The reaction Al(Me2amd)2* + F* → Al vacancy + AlF(Me2amd)2(g) (Me2amd = N,N'-dimethylacetamidinate) at a top Al atom (originally bonded to 5 F) on α-AlF3 (11-20) (1.39 nm² cell) was studied in ωB97M-V//r2SCAN+rVV10 (remark: not checked against measurements), where its energy cost of releasing the etch product from the surface into the gas phase equals 5.72 eV.

The reaction Hf(HCOO)3* + F* → Hf vacancy + HfF(HCOO)3(g) at a top Hf atom (originally bonded to 6 F) on amorphous HfF4 (a-HfF4) (1.39 nm² cell) was studied in r2SCAN+rVV10 (remark: not checked against measurements; one site of one small amorphous model), where its energy cost of releasing the etch product from the surface into the gas phase equals 3.96 eV.

Within HSE06-D3(BJ)//r2SCAN+rVV10, the reaction Hf(hfac)4* → Hf vacancy + Hf(hfac)4(g) at a top Hf atom (originally bonded to 5 F and 1 O) on amorphous HfO2 film surface carrying 6.7 fluorine atoms per nm² (1.19 nm² cell) (remark: not checked against measurements; a state may be metastable; crowded by its periodic images; one patch of a glass that a learned potential made; the surface is metastable, as it has a lower form) is found to have an energy cost of releasing the etch product from the surface into the gas phase of 2.41 eV.

The reaction ZrCl3* + F* → Zr vacancy + ZrFCl3(g) at a top Zr atom (originally bonded to 6 F) on amorphous ZrF4 (a-ZrF4) (1.39 nm² cell) was studied in r2SCAN+rVV10 (remark: not checked against measurements; a state may be metastable; one site of one small amorphous model), where its energy cost of releasing the etch product from the surface into the gas phase equals 1.96 eV.

The reaction Al(TMEDA)* + 3 F* → Al vacancy + AlF3(TMEDA)(g) (TMEDA = tetramethylethylenediamine) at a top Al atom (originally bonded to 3 O and 3 F) on fluorinated (0001)-oriented alpha-phase Al2O3, fluorine areal density 15.3×10¹⁴ cm⁻² (1.37 nm² cell) was studied in RPBE//r2SCAN+rVV10 (remark: not checked against measurements; a state may be metastable), where its energy cost of releasing the etch product from the surface into the gas phase equals 0.40 eV.

Within ωB97M-V//r2SCAN+rVV10, the reaction LaBr2* + F* → La vacancy + LaFBr2(g) at a top La atom (originally bonded to 9 F) on LaF3(0001) slab (1.33 nm² cell) (remark: not checked against measurements) is found to have an energy cost of releasing the etch product from the surface into the gas phase of 6.98 eV.